Relaxed structures from a DFT study of a Ga vacancy near the interface of pseudomorphic Al0.5Ga0.5N on GaN(0001)

They can include metastable forms and reference structures, such as a clean host or a free molecule. Learned potentials proposed many of the starting structures, and made any amorphous part.

A periodic cell (Al40Ga119N160, charge -1), relaxed in r2SCAN:
319
Lattice="12.7344 0 0 0 11.0283 0 0 0 25.6158" pbc="T T T"
N 3.165 1.847 0.687
N 6.382 1.848 0.727
N 9.553 1.839 0.689
N 12.731 1.84 0.736
N 1.585 4.597 0.687
N 4.777 4.598 0.733
N 7.962 4.598 0.688
N 11.144 4.597 0.732
N 3.182 7.35 0.734
N 6.367 7.348 0.687
N 9.554 7.355 0.735
N 12.73 7.352 0.69
N 1.59 10.109 0.737
N 4.772 10.092 0.686
N 7.962 10.11 0.735
N 11.14 10.108 0.691
Ga 1.595 0.923 1.347
Ga 4.77 0.918 1.292
Ga 7.963 0.925 1.343
Ga 11.136 0.917 1.339
Ga 0.004 3.679 1.349
Ga 3.177 3.676 1.333
Ga 6.373 3.679 1.342
Ga 9.546 3.674 1.337
Ga 1.585 6.43 1.337
Ga 4.78 6.437 1.347
Ga 7.954 6.431 1.337
Ga 3.188 9.192 1.346
Ga 6.361 9.186 1.333
Ga 12.728 9.188 1.34
Ga 11.147 6.436 1.351
Ga 9.555 9.194 1.351
N 1.591 0.92 3.308
N 4.772 0.919 3.28
N 7.961 0.92 3.306
N 11.14 0.918 3.302
N 0.001 3.678 3.308
N 3.18 3.678 3.299
N 6.369 3.68 3.305
N 9.549 3.676 3.301
N 1.588 6.433 3.301
N 4.776 6.436 3.307
N 7.957 6.433 3.301
N 11.143 6.434 3.309
N 3.183 9.191 3.307
N 6.366 9.189 3.299
N 9.552 9.191 3.31
N 12.73 9.189 3.303
Ga 3.188 1.837 3.924
Ga 6.361 1.836 3.92
Ga 9.55 1.839 3.934
Ga 12.733 1.838 3.931
Ga 1.592 4.596 3.934
Ga 4.774 4.595 3.928
Ga 7.959 4.596 3.933
Ga 11.141 4.595 3.932
Ga 0 7.353 3.936
Ga 3.182 7.353 3.93
Ga 6.367 7.354 3.934
Ga 9.549 7.352 3.932
Ga 1.591 10.109 3.93
Ga 4.775 10.116 3.924
Ga 7.957 10.11 3.929
Ga 11.142 10.11 3.937
N 3.184 1.839 5.888
N 6.365 1.838 5.885
N 9.55 1.839 5.894
N 12.733 1.839 5.892
N 1.591 4.596 5.894
N 4.774 4.596 5.89
N 7.958 4.596 5.893
N 11.141 4.596 5.893
N -0.001 7.353 5.895
N 3.182 7.352 5.891
N 6.367 7.353 5.893
N 9.55 7.353 5.893
N 1.59 10.11 5.891
N 4.775 10.111 5.888
N 7.958 10.11 5.891
N 11.142 10.11 5.895
Ga 1.592 0.92 6.521
Ga 4.775 0.92 6.52
Ga 7.956 0.92 6.521
Ga 11.142 0.92 6.525
Ga 3.183 3.676 6.521
Ga 6.365 3.675 6.521
Ga 9.55 3.677 6.524
Ga 12.733 3.676 6.524
Ga 1.591 6.434 6.524
Ga 4.774 6.433 6.523
Ga 7.958 6.434 6.524
Ga 11.141 6.433 6.525
Ga 0 9.191 6.525
Ga 3.183 9.191 6.521
Ga 6.365 9.192 6.521
Ga 9.549 9.191 6.524
N 1.59 0.92 8.482
N 4.774 0.92 8.478
N 7.957 0.92 8.481
N 11.141 0.92 8.481
N 3.182 3.676 8.479
N 6.365 3.676 8.481
N 9.549 3.677 8.481
N 12.732 3.677 8.484
N 1.59 6.434 8.481
N 4.774 6.433 8.482
N 7.958 6.434 8.481
N 11.141 6.433 8.484
N -0.001 9.191 8.481
N 3.182 9.191 8.481
N 6.366 9.191 8.479
N 9.549 9.191 8.483
Ga 3.184 1.839 9.113
Ga 6.364 1.838 9.116
Ga 9.55 1.839 9.115
Ga 12.732 1.838 9.117
Ga 1.592 4.596 9.115
Ga 4.773 4.595 9.116
Ga 7.958 4.596 9.114
Ga 11.14 4.595 9.118
Ga 0 7.353 9.115
Ga 3.181 7.352 9.116
Ga 6.367 7.354 9.114
Ga 9.548 7.352 9.118
Ga 1.59 10.109 9.117
Ga 4.775 10.111 9.113
Ga 7.956 10.11 9.116
Ga 11.142 10.11 9.115
N 3.184 1.84 11.067
N 6.363 1.837 11.073
N 9.551 1.84 11.069
N 12.73 1.837 11.074
N 1.593 4.597 11.069
N 4.771 4.594 11.073
N 7.96 4.597 11.069
N 11.138 4.594 11.075
N 0 7.353 11.069
N 3.179 7.351 11.073
N 6.368 7.354 11.068
N 9.547 7.351 11.075
N 1.588 10.108 11.074
N 4.776 10.111 11.067
N 7.955 10.108 11.074
N 11.143 10.111 11.069
Ga 1.592 0.921 11.705
Ga 4.772 0.919 11.714
Ga 7.958 0.921 11.705
Ga 11.139 0.918 11.716
Ga 0 3.678 11.706
Ga 3.18 3.675 11.716
Ga 6.367 3.677 11.705
Ga 9.547 3.676 11.716
Ga 1.588 6.433 11.716
Ga 4.775 6.435 11.704
Ga 7.955 6.433 11.716
Ga 11.142 6.434 11.707
Ga 3.184 9.192 11.704
Ga 6.363 9.19 11.715
Ga 9.55 9.191 11.705
Ga 12.73 9.189 11.715
N 1.622 0.939 13.654
N 4.743 0.902 13.676
N 7.989 0.939 13.654
N 11.11 0.901 13.679
N 0.03 3.696 13.655
N 3.151 3.659 13.678
N 6.398 3.696 13.654
N 9.518 3.659 13.679
N 1.559 6.416 13.679
N 7.926 6.416 13.679
N 4.806 6.453 13.653
N 11.173 6.452 13.657
N 3.215 9.21 13.653
N 6.334 9.173 13.677
N 9.582 9.209 13.655
N 12.701 9.172 13.678
Ga 0 1.84 14.279
Al 3.184 1.839 14.267
Ga 6.366 1.84 14.28
Al 9.549 1.839 14.267
Al 1.591 4.596 14.267
Ga 4.776 4.598 14.279
Al 7.957 4.596 14.267
Ga 11.143 4.596 14.282
Al -0.001 7.353 14.267
Ga 3.184 7.354 14.279
Al 6.365 7.353 14.266
Ga 9.55 7.354 14.28
Ga 1.591 10.11 14.276
Al 4.774 10.112 14.266
Ga 7.959 10.111 14.277
Al 11.141 10.11 14.266
N 3.151 1.819 16.155
N 9.517 1.82 16.157
N 0.028 1.856 16.231
N 6.395 1.857 16.23
N 1.556 4.577 16.157
N 4.805 4.617 16.229
N 7.926 4.577 16.157
N 11.171 4.612 16.236
N 6.332 7.334 16.155
N 12.7 7.333 16.159
N 3.212 7.37 16.23
N 9.579 7.37 16.234
N 1.618 10.126 16.225
N 4.741 10.094 16.155
N 7.989 10.127 16.227
N 11.108 10.09 16.157
Al 1.596 0.921 16.8
Ga 4.768 0.917 16.824
Al 7.96 0.922 16.806
Ga 11.133 0.915 16.812
Al 0.005 3.678 16.808
Ga 3.177 3.673 16.81
Al 6.369 3.679 16.808
Ga 9.539 3.671 16.814
Ga 1.584 6.428 16.813
Al 4.779 6.439 16.809
Ga 7.947 6.43 16.813
Al 11.146 6.436 16.806
Al 3.186 9.196 16.802
Ga 6.358 9.189 16.81
Al 9.553 9.195 16.805
Ga 12.726 9.186 16.811
N 1.622 0.932 18.682
N 7.995 0.935 18.686
N 0.036 3.693 18.698
N 6.399 3.704 18.689
N 4.808 6.463 18.698
N 11.176 6.451 18.697
N 3.208 9.213 18.682
N 9.586 9.21 18.695
N 4.743 0.904 18.774
N 11.109 0.899 18.764
N 3.155 3.665 18.754
N 9.516 3.657 18.768
N 1.558 6.414 18.766
N 7.925 6.418 18.765
N 6.34 9.176 18.753
N 12.698 9.17 18.765
Ga 0.015 1.836 19.345
Al 9.538 1.831 19.341
Al 1.593 4.588 19.345
Ga 4.784 4.602 19.342
Al 7.947 4.592 19.345
Ga 11.15 4.595 19.343
Al 12.729 7.348 19.339
Ga 3.19 7.368 19.348
Al 6.359 7.361 19.346
Ga 9.556 7.357 19.34
Ga 1.601 10.116 19.341
Ga 7.962 10.119 19.341
Al 11.136 10.106 19.339
Al 3.179 1.834 19.358
Ga 6.364 1.839 19.386
Al 4.766 10.113 19.362
N 9.541 1.816 21.232
N 2.958 1.918 21.182
N 1.546 4.588 21.233
N 7.945 4.607 21.234
N 6.345 7.324 21.235
N 12.691 7.332 21.23
N 4.73 9.887 21.181
N 11.105 10.085 21.231
N 0.008 1.849 21.303
N 6.6 1.972 21.255
N 4.809 4.624 21.301
N 11.176 4.613 21.303
N 3.193 7.352 21.306
N 9.59 7.376 21.3
N 1.609 10.119 21.301
N 7.999 10.124 21.3
Al 1.595 0.911 21.881
Al 7.968 0.917 21.877
Ga 11.135 0.905 21.876
Al 0.009 3.672 21.868
Ga 3.189 3.659 21.872
Al 6.379 3.692 21.873
Ga 9.538 3.668 21.865
Ga 1.574 6.425 21.873
Al 4.779 6.446 21.867
Ga 7.957 6.441 21.873
Al 11.146 6.434 21.87
Al 3.182 9.194 21.877
Ga 6.347 9.21 21.871
Al 9.555 9.194 21.871
Ga 12.722 9.182 21.87
N 1.615 0.935 23.776
N 8.008 0.935 23.773
N 11.108 0.895 23.837
N 0.035 3.695 23.767
N 3.147 3.67 23.834
N 6.407 3.714 23.771
N 9.518 3.655 23.83
N 1.55 6.414 23.835
N 7.93 6.418 23.836
N 4.811 6.459 23.768
N 11.178 6.453 23.768
N 3.208 9.204 23.774
N 6.341 9.166 23.834
N 9.589 9.211 23.769
N 12.696 9.169 23.833
N 4.745 0.905 24.013
Ga 6.364 1.839 24.346
Ga 0.004 1.839 24.395
Al 3.182 1.84 24.373
Al 9.548 1.836 24.403
Al 1.589 4.595 24.399
Ga 4.781 4.599 24.389
Al 7.958 4.596 24.401
Ga 11.147 4.596 24.39
Ga 3.186 7.355 24.392
Al 6.366 7.353 24.398
Ga 9.556 7.357 24.395
Al 12.729 7.351 24.403
Ga 1.597 10.112 24.396
Al 4.773 10.11 24.372
Ga 7.961 10.114 24.393
Al 11.139 10.106 24.405

A periodic cell (Al40Ga119N160, charge +1), relaxed in r2SCAN:
319
Lattice="12.7344 0 0 0 11.0283 0 0 0 25.6158" pbc="T T T"
N 3.176 1.815 0.646
N 6.315 1.796 0.583
N 9.533 1.821 0.664
N 12.721 1.822 0.738
N 1.582 4.569 0.682
N 4.762 4.577 0.718
N 7.943 4.574 0.663
N 11.136 4.578 0.721
N 3.172 7.321 0.745
N 6.35 7.335 0.678
N 9.541 7.336 0.726
N 12.723 7.329 0.686
N 4.748 10.089 0.658
N 7.947 10.091 0.717
N 11.128 10.091 0.684
N 1.574 10.084 0.755
Ga 4.761 0.894 1.318
Ga 7.925 0.914 1.294
Ga 11.114 0.899 1.342
Ga 3.171 3.649 1.336
Ga 6.36 3.629 1.298
Ga 9.532 3.656 1.328
Ga 7.94 6.409 1.333
Ga 6.348 9.173 1.328
Ga 1.583 0.904 1.353
Ga 12.723 3.661 1.36
Ga 1.572 6.407 1.356
Ga 4.775 6.416 1.361
Ga 11.133 6.417 1.354
Ga 3.174 9.167 1.362
Ga 9.54 9.178 1.351
Ga 12.705 9.164 1.357
N 1.586 0.908 3.301
N 4.763 0.904 3.273
N 7.939 0.913 3.262
N 11.127 0.904 3.296
N 3.172 3.657 3.287
N 6.358 3.651 3.262
N 9.539 3.663 3.285
N 12.726 3.665 3.307
N 1.579 6.415 3.305
N 4.769 6.416 3.306
N 7.945 6.417 3.289
N 11.134 6.421 3.304
N 3.176 9.175 3.307
N 6.351 9.177 3.284
N 9.539 9.179 3.301
N 12.719 9.174 3.307
Ga 3.178 1.823 3.935
Ga 6.355 1.823 3.921
Ga 9.532 1.825 3.921
Ga 12.722 1.824 3.934
Ga 1.585 4.579 3.942
Ga 4.772 4.573 3.921
Ga 7.944 4.577 3.919
Ga 11.129 4.581 3.934
Ga 3.175 7.335 3.939
Ga 6.36 7.341 3.933
Ga 9.537 7.339 3.931
Ga 12.723 7.337 3.946
Ga 1.581 10.095 3.936
Ga 4.767 10.098 3.933
Ga 7.944 10.104 3.916
Ga 11.129 10.098 3.941
N 3.179 1.83 5.888
N 6.359 1.83 5.879
N 9.541 1.83 5.88
N 12.728 1.83 5.889
N 1.588 4.586 5.894
N 4.771 4.584 5.88
N 7.949 4.586 5.878
N 11.136 4.587 5.889
N 3.178 7.344 5.893
N 6.361 7.347 5.887
N 9.543 7.345 5.887
N 12.729 7.344 5.897
N 1.586 10.102 5.891
N 4.769 10.104 5.887
N 7.951 10.106 5.877
N 11.136 10.102 5.893
Ga 1.586 0.913 6.526
Ga 4.771 0.913 6.524
Ga 7.951 0.913 6.52
Ga 11.134 0.914 6.522
Ga 3.181 3.668 6.525
Ga 6.361 3.668 6.521
Ga 9.542 3.668 6.517
Ga 12.728 3.668 6.526
Ga 1.587 6.425 6.529
Ga 4.771 6.424 6.521
Ga 7.953 6.425 6.519
Ga 11.134 6.426 6.526
Ga 3.178 9.184 6.526
Ga 6.362 9.186 6.52
Ga 9.541 9.184 6.52
Ga 12.728 9.184 6.527
N 1.591 0.919 8.485
N 4.774 0.92 8.481
N 7.955 0.919 8.479
N 11.141 0.92 8.479
N -0.001 3.675 8.486
N 3.183 3.675 8.482
N 6.364 3.675 8.482
N 9.548 3.676 8.475
N 1.59 6.432 8.485
N 4.774 6.431 8.481
N 7.957 6.432 8.476
N 11.139 6.433 8.484
N -0.001 9.191 8.484
N 3.182 9.191 8.485
N 6.365 9.191 8.477
N 9.547 9.19 8.479
Ga 3.184 1.839 9.117
Ga 6.365 1.838 9.117
Ga 9.55 1.84 9.11
Ga 12.732 1.837 9.118
Ga 1.593 4.595 9.116
Ga 4.773 4.595 9.118
Ga 7.959 4.597 9.11
Ga 11.139 4.594 9.113
Ga -0.001 7.353 9.114
Ga 3.182 7.352 9.115
Ga 6.367 7.353 9.109
Ga 9.547 7.352 9.113
Ga 1.589 10.11 9.119
Ga 4.776 10.111 9.114
Ga 7.956 10.109 9.113
Ga 11.14 10.11 9.111
N 0.004 1.841 11.081
N 3.189 1.846 11.079
N 6.367 1.843 11.08
N 9.556 1.846 11.067
N 1.599 4.602 11.077
N 4.775 4.601 11.082
N 7.965 4.605 11.068
N 11.143 4.6 11.074
N 0.005 7.36 11.072
N 3.185 7.358 11.076
N 6.372 7.361 11.067
N 9.55 7.358 11.075
N 1.592 10.117 11.082
N 4.78 10.12 11.074
N 7.96 10.114 11.073
N 11.146 10.116 11.069
Ga 1.599 0.928 11.711
Ga 4.777 0.927 11.718
Ga 7.966 0.925 11.698
Ga 11.143 0.924 11.708
Ga 0.003 3.684 11.699
Ga 3.186 3.681 11.719
Ga 6.375 3.686 11.697
Ga 9.552 3.682 11.709
Ga 1.594 6.441 11.71
Ga 4.781 6.445 11.7
Ga 7.959 6.441 11.71
Ga 11.145 6.441 11.699
Ga 3.189 9.198 11.7
Ga 6.37 9.197 11.709
Ga 9.554 9.198 11.701
Ga 12.733 9.196 11.71
N 4.752 0.918 13.698
N 8.003 0.948 13.655
N 11.12 0.913 13.678
N 1.638 0.951 13.68
N 0.038 3.708 13.657
N 3.162 3.669 13.702
N 6.411 3.712 13.654
N 9.527 3.672 13.679
N 1.569 6.431 13.682
N 7.933 6.433 13.681
N 4.816 6.473 13.66
N 11.179 6.463 13.657
N 3.223 9.221 13.658
N 6.344 9.188 13.678
N 9.587 9.223 13.658
N 12.708 9.184 13.682
Ga 0.003 1.854 14.264
Al 3.196 1.852 14.282
Ga 6.39 1.858 14.259
Al 9.562 1.853 14.258
Al 1.593 4.614 14.252
Ga 4.796 4.62 14.26
Al 7.972 4.615 14.258
Ga 11.149 4.609 14.271
Al 0.004 7.364 14.256
Ga 3.193 7.37 14.274
Al 6.378 7.375 14.265
Ga 9.559 7.368 14.272
Ga 1.6 10.113 14.267
Al 4.786 10.118 14.254
Ga 7.965 10.123 14.277
Al 11.147 10.123 14.258
N 3.171 1.84 16.23
N 9.539 1.839 16.155
N 0.04 1.871 16.23
N 6.43 1.884 16.22
N 1.561 4.604 16.156
N 4.828 4.649 16.227
N 7.944 4.604 16.155
N 11.186 4.625 16.235
N 12.707 7.345 16.155
N 3.223 7.396 16.242
N 6.346 7.37 16.168
N 9.591 7.388 16.234
N 1.63 10.128 16.236
N 4.754 10.105 16.155
N 7.991 10.144 16.241
N 11.116 10.109 16.157
Ga 3.193 3.751 16.742
Al 1.575 0.911 16.76
Ga 4.849 0.913 16.763
Al 7.99 0.943 16.803
Ga 11.145 0.931 16.805
Al 0.012 3.691 16.798
Al 6.397 3.705 16.795
Ga 9.554 3.69 16.803
Al 11.151 6.448 16.795
Ga 1.59 6.461 16.8
Al 4.797 6.474 16.799
Ga 7.961 6.455 16.806
Al 3.206 9.217 16.814
Ga 6.364 9.216 16.832
Al 9.56 9.21 16.799
Ga 12.722 9.193 16.793
N 1.652 0.934 18.687
N 4.795 0.951 18.749
N 8.03 0.962 18.683
N 0.063 3.7 18.699
N 6.422 3.739 18.677
N 4.822 6.495 18.696
N 11.184 6.461 18.691
N 9.591 9.232 18.692
N 3.247 9.255 18.721
N 11.153 0.919 18.768
N 3.176 3.702 18.754
N 9.533 3.68 18.764
N 1.576 6.435 18.766
N 7.925 6.462 18.767
N 6.303 9.243 18.816
N 12.704 9.176 18.753
Al 3.226 1.868 18.861
Al 9.577 1.854 19.336
Al 1.599 4.614 19.317
Ga 4.83 4.641 19.306
Al 7.972 4.632 19.334
Ga 11.165 4.607 19.334
Ga 3.206 7.388 19.339
Al 6.366 7.411 19.346
Ga 9.568 7.379 19.334
Al 12.73 7.354 19.324
Ga 1.595 10.093 19.327
Al 11.145 10.121 19.329
Ga 7.977 10.152 19.338
Ga 0.048 1.848 19.356
Ga 6.432 1.892 19.413
Al 4.753 10.219 19.412
N 9.626 1.826 21.223
N 1.594 4.571 21.216
N 7.962 4.661 21.221
N 12.695 7.31 21.218
N 6.319 7.439 21.239
N 11.114 10.092 21.221
N 0.221 1.809 21.313
N 6.607 1.98 21.265
N 11.223 4.591 21.294
N 4.849 4.669 21.27
N 3.218 7.386 21.303
N 9.604 7.391 21.294
N 1.579 10.041 21.272
N 8.003 10.154 21.293
N 4.609 10.275 21.374
Al 8.006 0.966 21.829
Al 6.431 3.688 21.832
Ga 9.555 3.679 21.847
Ga 11.208 0.908 21.869
Al 0.049 3.64 21.875
Ga 3.236 3.951 21.94
Al 11.146 6.415 21.865
Ga 1.576 6.462 21.871
Al 4.806 6.508 21.872
Ga 7.957 6.487 21.865
Al 3.135 9.196 21.927
Al 9.555 9.208 21.866
Ga 12.683 9.151 21.87
Ga 6.35 9.316 21.904
Al 1.714 0.714 21.985
N 3.909 0.419 22.182
N 4.524 0.722 23.546
N 8 0.918 23.73
N 6.393 3.699 23.729
N 1.585 0.9 23.815
N 11.106 0.882 23.821
N 3.15 3.624 23.802
N 9.511 3.647 23.808
N 0.033 3.669 23.761
N 1.54 6.374 23.821
N 4.802 6.438 23.761
N 7.915 6.414 23.821
N 11.168 6.435 23.757
N 3.161 9.126 23.8
N 12.679 9.141 23.827
N 6.313 9.167 23.837
N 9.576 9.201 23.759
Ga 6.321 1.794 24.165
Al 3.135 1.792 24.381
Al 9.535 1.827 24.383
Ga 12.709 1.823 24.413
Al 1.557 4.568 24.417
Ga 4.812 4.588 24.404
Al 7.954 4.582 24.383
Ga 11.136 4.581 24.388
Ga 3.167 7.297 24.422
Al 6.361 7.341 24.402
Ga 9.549 7.346 24.393
Al 12.712 7.323 24.41
Al 4.714 10.021 24.388
Ga 1.567 10.055 24.444
Ga 7.958 10.108 24.389
Al 11.124 10.092 24.406

A periodic cell (Al40Ga119N160, charge +2, net moment 1 μB), relaxed in r2SCAN:
319
Lattice="12.7344 0 0 0 11.0283 0 0 0 25.6158" pbc="T T T"
N -0.001 1.839 0.732
N 3.174 1.841 0.69
N 6.37 1.841 0.724
N 9.549 1.837 0.685
N 1.588 4.595 0.686
N 4.776 4.598 0.735
N 7.958 4.594 0.684
N 11.143 4.596 0.728
N 6.366 7.35 0.686
N 3.184 7.352 0.732
N 9.553 7.353 0.73
N 12.731 7.351 0.685
N 1.591 10.109 0.737
N 4.773 10.1 0.69
N 7.962 10.109 0.735
N 11.14 10.108 0.685
Ga 4.769 0.916 1.337
Ga 11.136 0.914 1.343
Ga 3.176 3.681 1.347
Ga 9.547 3.673 1.341
Ga 1.583 6.431 1.344
Ga 7.956 6.43 1.342
Ga 6.368 9.182 1.347
Ga 12.725 9.185 1.344
Ga 1.589 0.919 1.359
Ga 7.968 0.92 1.354
Ga 0.003 3.68 1.354
Ga 6.373 3.684 1.354
Ga 4.781 6.439 1.358
Ga 11.148 6.435 1.353
Ga 3.182 9.189 1.359
Ga 9.559 9.191 1.356
N 1.591 0.92 3.309
N 4.771 0.918 3.295
N 7.958 0.921 3.305
N 11.138 0.918 3.3
N -0.001 3.678 3.307
N 3.179 3.676 3.301
N 6.367 3.677 3.305
N 9.547 3.675 3.299
N 1.587 6.433 3.301
N 4.775 6.435 3.309
N 7.955 6.432 3.3
N 11.142 6.434 3.306
N 3.183 9.191 3.309
N 6.363 9.189 3.301
N 9.551 9.191 3.308
N 12.73 9.189 3.301
Ga 3.181 1.839 3.941
Ga 6.362 1.838 3.937
Ga 9.548 1.84 3.941
Ga 12.728 1.839 3.939
Ga 1.588 4.596 3.943
Ga 4.771 4.595 3.938
Ga 7.957 4.596 3.941
Ga 11.138 4.595 3.938
Ga 3.179 7.351 3.94
Ga 6.365 7.352 3.943
Ga 9.547 7.351 3.938
Ga 12.731 7.353 3.942
Ga 1.586 10.109 3.94
Ga 4.773 10.111 3.941
Ga 7.955 10.109 3.938
Ga 11.14 10.11 3.943
N 3.183 1.838 5.893
N 6.366 1.838 5.891
N 9.55 1.838 5.893
N 12.733 1.838 5.893
N 1.591 4.595 5.895
N 4.774 4.595 5.892
N 7.958 4.595 5.893
N 11.141 4.595 5.892
N -0.001 7.352 5.894
N 3.183 7.352 5.893
N 6.367 7.352 5.895
N 9.55 7.352 5.892
N 1.591 10.109 5.893
N 4.775 10.11 5.893
N 7.958 10.109 5.892
N 11.142 10.11 5.895
Ga 1.593 0.919 6.533
Ga 4.777 0.919 6.533
Ga 7.959 0.919 6.532
Ga 11.144 0.919 6.533
Ga 0 3.676 6.533
Ga 3.185 3.676 6.533
Ga 6.368 3.675 6.532
Ga 9.552 3.676 6.532
Ga 1.593 6.433 6.533
Ga 4.776 6.433 6.533
Ga 7.961 6.433 6.533
Ga 11.143 6.433 6.532
Ga 0.001 9.19 6.533
Ga 3.185 9.19 6.533
Ga 6.369 9.191 6.533
Ga 9.551 9.19 6.532
N 1.59 0.919 8.485
N 4.774 0.92 8.483
N 7.956 0.919 8.485
N 11.14 0.92 8.482
N 3.182 3.676 8.483
N 6.365 3.676 8.485
N 9.549 3.677 8.482
N 12.732 3.676 8.485
N 1.59 6.434 8.483
N 4.773 6.433 8.485
N 7.957 6.433 8.482
N 11.14 6.433 8.484
N 3.181 9.191 8.485
N 6.365 9.191 8.483
N 9.548 9.191 8.485
N 12.733 9.191 8.483
Ga 3.181 1.839 9.123
Ga 6.362 1.838 9.126
Ga 9.548 1.839 9.123
Ga 12.729 1.838 9.125
Ga 1.589 4.596 9.123
Ga 4.771 4.595 9.126
Ga 7.956 4.596 9.123
Ga 11.137 4.595 9.125
Ga 3.179 7.352 9.125
Ga 6.365 7.354 9.123
Ga 9.546 7.352 9.125
Ga 12.731 7.353 9.123
Ga 1.587 10.109 9.126
Ga 4.773 10.111 9.123
Ga 7.954 10.109 9.126
Ga 11.14 10.111 9.122
N 3.184 1.84 11.073
N 6.363 1.837 11.078
N 9.551 1.84 11.072
N 12.73 1.837 11.077
N 1.593 4.597 11.072
N 4.771 4.594 11.078
N 7.959 4.597 11.072
N 11.138 4.594 11.076
N 0 7.354 11.071
N 3.179 7.352 11.077
N 6.368 7.354 11.072
N 9.547 7.351 11.076
N 1.588 10.109 11.078
N 4.776 10.111 11.073
N 7.955 10.108 11.078
N 11.143 10.111 11.071
Ga 1.593 0.921 11.71
Ga 4.773 0.918 11.721
Ga 7.96 0.921 11.709
Ga 11.14 0.918 11.719
Ga 0 3.678 11.709
Ga 3.181 3.675 11.72
Ga 6.369 3.677 11.709
Ga 9.549 3.676 11.719
Ga 1.589 6.433 11.719
Ga 4.776 6.435 11.707
Ga 7.957 6.432 11.719
Ga 11.143 6.434 11.709
Ga 3.185 9.191 11.71
Ga 6.365 9.189 11.72
Ga 9.552 9.191 11.708
Ga 12.731 9.189 11.719
N 1.623 0.939 13.66
N 4.744 0.902 13.685
N 7.99 0.939 13.659
N 11.111 0.901 13.681
N 0.03 3.696 13.657
N 3.151 3.659 13.683
N 6.399 3.695 13.66
N 9.52 3.659 13.681
N 1.559 6.416 13.681
N 7.928 6.416 13.681
N 4.806 6.453 13.656
N 11.173 6.452 13.658
N 3.215 9.209 13.66
N 6.335 9.173 13.683
N 9.582 9.209 13.657
N 12.702 9.172 13.68
Al 3.183 1.839 14.264
Ga 6.368 1.84 14.275
Al 9.552 1.84 14.262
Ga 12.733 1.841 14.274
Al 1.589 4.597 14.262
Ga 4.776 4.599 14.272
Al 7.96 4.597 14.262
Ga 11.143 4.597 14.276
Al -0.001 7.353 14.264
Ga 3.183 7.352 14.274
Al 6.367 7.352 14.261
Ga 9.552 7.354 14.276
Ga 1.59 10.11 14.272
Al 4.775 10.11 14.264
Ga 7.962 10.11 14.272
Al 11.142 10.11 14.263
N 3.152 1.82 16.165
N 9.519 1.821 16.157
N 0.028 1.857 16.232
N 6.396 1.856 16.239
N 1.556 4.578 16.157
N 4.805 4.617 16.23
N 7.928 4.578 16.157
N 11.172 4.613 16.235
N 6.335 7.332 16.157
N 12.7 7.334 16.159
N 3.212 7.369 16.232
N 9.581 7.37 16.234
N 1.618 10.126 16.229
N 4.743 10.093 16.165
N 7.992 10.126 16.229
N 11.11 10.091 16.158
Al 1.59 0.919 16.786
Ga 4.769 0.917 16.791
Al 7.969 0.92 16.788
Ga 11.134 0.914 16.798
Al 0.003 3.679 16.796
Ga 3.175 3.681 16.789
Al 6.372 3.686 16.788
Ga 9.544 3.673 16.8
Ga 1.581 6.43 16.799
Al 4.779 6.439 16.795
Ga 7.953 6.43 16.799
Al 11.146 6.436 16.797
Al 3.181 9.191 16.786
Ga 6.367 9.183 16.789
Al 9.557 9.192 16.795
Ga 12.724 9.185 16.8
N 1.623 0.935 18.682
N 7.999 0.936 18.683
N 0.036 3.695 18.694
N 6.4 3.706 18.683
N 4.81 6.46 18.694
N 11.177 6.452 18.693
N 3.212 9.211 18.682
N 9.587 9.21 18.692
N 4.746 0.904 18.788
N 11.111 0.899 18.761
N 3.154 3.667 18.751
N 9.518 3.658 18.763
N 1.558 6.416 18.762
N 7.928 6.418 18.762
N 6.343 9.173 18.75
N 12.703 9.172 18.764
Ga 0.005 1.841 19.322
Al 3.175 1.843 19.281
Ga 6.379 1.847 19.293
Al 9.549 1.836 19.322
Al 1.587 4.594 19.323
Ga 4.783 4.606 19.32
Al 7.957 4.597 19.322
Ga 11.15 4.599 19.328
Al 12.728 7.349 19.326
Ga 3.187 7.357 19.323
Al 6.366 7.353 19.323
Ga 9.56 7.356 19.325
Ga 1.596 10.113 19.323
Al 4.773 10.102 19.281
Ga 7.971 10.113 19.32
Al 11.139 10.107 19.325
N 9.531 1.82 21.221
N 2.941 1.941 21.16
N 6.63 1.992 21.217
N 1.552 4.58 21.223
N 7.936 4.591 21.222
N 6.339 7.33 21.224
N 12.695 7.33 21.223
N 4.741 9.849 21.16
N 11.108 10.088 21.224
N 0.021 1.855 21.292
N 4.806 4.629 21.294
N 11.176 4.612 21.295
N 3.204 7.362 21.294
N 9.588 7.371 21.293
N 1.614 10.124 21.297
N 8.001 10.122 21.293
Al 1.545 0.891 21.89
Al 8.022 0.891 21.883
Ga 11.137 0.906 21.865
Al 0.002 3.677 21.864
Ga 3.184 3.721 21.885
Al 6.375 3.75 21.883
Ga 9.549 3.674 21.862
Ga 1.569 6.428 21.865
Ga 7.966 6.439 21.865
Al 11.147 6.432 21.863
Al 4.778 6.452 21.865
Al 3.132 9.165 21.89
Ga 6.405 9.173 21.885
Al 9.566 9.185 21.864
Ga 12.713 9.176 21.865
N 1.617 0.934 23.77
N 8.003 0.933 23.766
N 11.107 0.897 23.825
N 0.035 3.696 23.761
N 3.146 3.669 23.83
N 6.401 3.71 23.766
N 9.515 3.655 23.823
N 1.553 6.415 23.825
N 7.928 6.414 23.825
N 4.81 6.457 23.762
N 11.178 6.454 23.761
N 3.208 9.206 23.77
N 6.341 9.164 23.831
N 9.587 9.211 23.762
N 12.698 9.17 23.826
N 4.74 0.9 24.038
Al 9.555 1.84 24.404
Ga 12.726 1.846 24.398
Al 3.132 1.865 24.409
Ga 6.408 1.863 24.382
Al 1.578 4.601 24.404
Ga 4.778 4.606 24.405
Al 7.965 4.6 24.404
Ga 11.146 4.6 24.39
Ga 3.183 7.343 24.399
Al 6.369 7.341 24.405
Ga 9.559 7.355 24.394
Al 12.727 7.351 24.402
Ga 1.587 10.108 24.407
Al 4.772 10.053 24.41
Ga 7.971 10.106 24.406
Al 11.139 10.106 24.403
